## Nb8As5P2Se (P1, no. 1), pair in the close arrangement
PBE results
minimum distance between the two selenium atoms: 3.385 Å